DFT results

| Formula | Symmetry | System | Theory | Remark | Workfunction [eV] |
|---|---|---|---|---|---|
| MnZn | Pm-3m | (110) surface plane, 12.7 Å thick layer | DFT (PBE) | not the ground state | 4.62 |
| Rh | - | (111) surface slab, ~11 Å thick | DFT-LDA | - | 5.57 |
| S<sub>2</sub>Se<sub>2</sub>SnTa | Pm | 2D slab, thickness 1 layer | r2SCAN+D3(BJ) | doubtful | 5.33 |
| TaW | P2/m | (010) surface plane, 20.4 Å thick layer | DFT (PBEsol) | - | 4.82 |